Simulation summary

| crystal | system | theory | remark | result |
|---|---|---|---|---|
| In-Ga-Zn oxide (amorphous, 2:3:1 metal atomic ratio) | O atom (neighbours Ga at 1.78 Å (which has 4 O), In at 2.05 Å (5 O), In at 2.18 Å (6 O)), pristine, quenched model 5, 1 eV broadening, energies calibrated against the measured ZnO peak | r2SCAN with a full core hole | such values missed their lab check; a learned potential made the glass | X-ray absorption onset E_onset at the O K edge (0.25 Mb criterion) 531.96 eV; normalized first moment of the O K-edge XAS spectrum over 528–548 eV 538.50 eV; O K-edge NEXAFS peak position (1st of 3) 533.5 eV; position of the 2nd of 3 oxygen K-edge absorption peaks 537.6 eV; O K-edge XANES peak position (peak 3 of 3) 540.1 eV |
| amorphous oxide of In and Ga in the atomic ratio 2:1 | O atom (neighbours Ga at 1.90 Å (which has 5 O), Ga at 1.98 Å (6 O), In at 2.25 Å (6 O), In at 2.29 Å (6 O)), pristine, quenched model 2, 1 eV broadening, energies calibrated against the measured ZnO peak | LAK with a full core hole on r2SCAN geometries | such values missed their lab check; a learned potential made the glass | X-ray absorption onset E_onset at the O K edge (0.25 Mb criterion) 532.47 eV; normalized first moment of the O K-edge XAS spectrum over 528–548 eV 538.66 eV; O K-edge NEXAFS peak position (1st of 2) 534.9 eV; position of the 2nd of 2 oxygen K-edge absorption peaks 539.4 eV |
| amorphous oxide of Ga and Zn in the atomic ratio 5:1 | O atom (neighbours Ga at 1.83 Å (which has 4 O), Ga at 1.84 Å (4 O)), pristine, quenched model 3, 1 eV broadening, energies calibrated against the measured ZnO peak | LAK with a full core hole on r2SCAN geometries | such values missed their lab check; a learned potential made the glass | X-ray absorption onset E_onset at the O K edge (0.25 Mb criterion) 532.33 eV; normalized first moment of the O K-edge XAS spectrum over 528–548 eV 538.06 eV; O K-edge NEXAFS peak position (1st of 3) 534.2 eV; position of the 2nd of 3 oxygen K-edge absorption peaks 537.6 eV; O K-edge XANES peak position (peak 3 of 3) 542.3 eV |
| amorphous oxide of In and Ga in the atomic ratio 1:5 | O atom (neighbours Ga at 1.85 Å (which has 4 O), Ga at 1.87 Å (4 O), In at 2.19 Å (6 O)), pristine, quenched model 5, 1 eV broadening, energies calibrated against the measured ZnO peak | r2SCAN with half a core hole | such values missed their lab check; a learned potential made the glass | X-ray absorption onset E_onset at the O K edge (0.25 Mb criterion) 532.71 eV; normalized first moment of the O K-edge XAS spectrum over 528–548 eV 538.77 eV; O K-edge NEXAFS peak position (1st of 4) 534.9 eV; position of the 2nd of 4 oxygen K-edge absorption peaks 537.6 eV; O K-edge XANES peak position (peak 3 of 4) 539.3 eV; E_peak (O K-edge XAS, peak 4 of 4) 544.1 eV |
| amorphous oxide of Ga and Zn in the atomic ratio 1:2 | O atom (neighbours Ga at 1.86 Å (which has 4 O), Zn at 1.97 Å (4 O), Zn at 2.01 Å (4 O), Zn at 2.34 Å (4 O); 1.54 Å from the defect) at an O vacancy (charge +2; the missing O was bonded to 2 Ga and 2 Zn; nearest metals Zn at 1.6 Å, Zn at 2.1 Å, Ga at 2.4 Å, Ga at 2.9 Å and Zn at 3.1 Å), broadened by 1 eV, energy scale aligned to the experimental peak of ZnO | r2SCAN with a full core hole | such values missed their lab check; a learned potential made the glass; includes a lasting rearrangement of the glass | X-ray absorption onset E_onset at the O K edge (0.25 Mb criterion) 532.40 eV; normalized first moment of the O K-edge XAS spectrum over 528–548 eV 538.46 eV; O K-edge NEXAFS peak position (1st of 3) 534.0 eV; position of the 2nd of 3 oxygen K-edge absorption peaks 537.5 eV; O K-edge XANES peak position (peak 3 of 3) 542.3 eV |
| non-crystalline InGaZnO₄ formed by cooling at 3 kelvin per picosecond | O atom (neighbours Zn at 1.88 Å (which has 4 O), Zn at 1.93 Å (4 O), Zn at 2.11 Å (4 O), In at 2.13 Å (3 O); 2.5 Å from the defect) at an O vacancy (charge 0; the missing O was bonded to 2 In and 2 Zn; nearest metals In at 1.9 Å, In at 1.9 Å, Zn at 2.2 Å, Zn at 2.3 Å and Ga at 3.4 Å), broadened by 1 eV, energy scale aligned to the experimental peak of ZnO | r2SCAN with a full core hole | such values missed their lab check; a learned potential made the glass | X-ray absorption onset E_onset at the O K edge (0.25 Mb criterion) 531.94 eV; normalized first moment of the O K-edge XAS spectrum over 528–548 eV 538.75 eV; O K-edge NEXAFS peak position (1st of 4) 533.5 eV; position of the 2nd of 4 oxygen K-edge absorption peaks 535.2 eV; O K-edge XANES peak position (peak 3 of 4) 537.9 eV; E_peak (O K-edge XAS, peak 4 of 4) 543.6 eV |
| In-Ga-Zn oxide (amorphous, 3:1:2 metal atomic ratio) | O atom (neighbours Zn at 1.91 Å (which has 4 O), Zn at 1.92 Å (4 O), In at 2.07 Å (5 O)), pristine, quenched model 5, 1 eV broadening, energies calibrated against the measured ZnO peak | r2SCAN with a full core hole | such values missed their lab check; a learned potential made the glass | X-ray absorption onset E_onset at the O K edge (0.25 Mb criterion) 531.54 eV; normalized first moment of the O K-edge XAS spectrum over 528–548 eV 538.40 eV; E_peak of the O K-edge absorption (single peak) 536.5 eV |
| In-Ga-Zn oxide (amorphous, 1:4:1 metal atomic ratio) | O atom (neighbours In at 2.08 Å (which has 5 O), In at 2.12 Å (5 O), In at 2.12 Å (6 O); 2.32 Å from the defect) at an O vacancy (charge +2; the missing O was bonded to 3 In and 1 Ga; nearest metals In at 2.4 Å, In at 2.5 Å, In at 2.5 Å, Ga at 2.5 Å and Ga at 3.2 Å), broadened by 1 eV, energy scale aligned to the experimental peak of ZnO | r2SCAN with half a core hole | such values missed their lab check; a learned potential made the glass; includes a lasting rearrangement of the glass | X-ray absorption onset E_onset at the O K edge (0.25 Mb criterion) 531.55 eV; normalized first moment of the O K-edge XAS spectrum over 528–548 eV 538.14 eV; O K-edge NEXAFS peak position (1st of 2) 533.1 eV; position of the 2nd of 2 oxygen K-edge absorption peaks 539.0 eV |